Q: What does r2SCAN give for MgZrAu4 (space group Cmmm)?
A: The mean Bader charge (Mg) is 1.65 e, the mean Bader charge (Zr) is 1.83 e and the mean Bader charge (Au) is -0.87 e.